DFT results

When a Zn atom (with a share of the trapped electrons; neighbours O at 1.88 and 2.01 Å; nearest metal Ga at 2.34 Å; 1.53 Å from the defect) at an O vacancy (charge 0; the missing O was bonded to 2 Ga and 1 Zn; nearest metals Zn at 1.5 Å, Ga at 1.9 Å, Ga at 2.4 Å, Ga at 2.9 Å and Zn at 3.2 Å) in amorphous Ga-Zn oxide (Ga:Zn = 1:2) is calculated with r²SCAN (remark: such values missed their lab check; a learned potential made the glass; includes a lasting rearrangement of the glass), the quadrupole coupling C_Q of ⁶⁷Zn is 48.0 MHz and the field-gradient asymmetry η is 0.34. When a Zn atom (bonded to 4 O; to 5 O without the defect; 3.92 Å from the defect) at an O vacancy (charge +2; the missing O was bonded to 2 In and 2 Zn; nearest metals Zn at 1.9 Å, In at 1.9 Å, Zn at 2.0 Å, In at 2.5 Å and Zn at 3.0 Å) in amorphous In-Zn oxide (In:Zn = 1:2) is calculated with r²SCAN (remark: such values missed their lab check; a learned potential made the glass), the quadrupole coupling C_Q of ⁶⁷Zn is 26.7 MHz and the field-gradient asymmetry η is 0.46. We ran HSE06 on r2SCAN geometries on a Zn atom (bonded to 4 O; 2.90 Å from the defect) at an O vacancy with one H 2.2 Å away (charge -1; as H on metal; the missing O was bonded to 4 Zn; the metals nearest to the vacant site are Zn at 1.6 Å, Zn at 1.6 Å, Zn at 1.9 Å, Zn at 2.3 Å and Zn at 3.4 Å) in amorphous In-Zn oxide (In:Zn = 1:5) (remark: such values missed their lab check; a learned potential made the glass; it may ionize in a larger cell; metals trap two of the electrons, and in HSE06 such forms are almost never as stable as charge +1) and found that its quadrupole coupling C_Q of ⁶⁷Zn is -17.4 MHz. When a Zn atom (bonded to 4 O; 3.53 Å from the defect) at interstitial H (charge -1; as H on metal; nearest metals Zn at 1.6 Å, Zn at 1.7 Å, Zn at 2.4 Å, Zn at 2.4 Å and Zn at 3.0 Å) in non-crystalline Ga-Zn oxide of metal composition Ga:Zn = 1:5 is calculated with HSE06 on r2SCAN geometries (remark: such values missed their lab check; a learned potential made the glass; usually not the lowest form at this charge), the quadrupole coupling C_Q of ⁶⁷Zn is 12.9 MHz.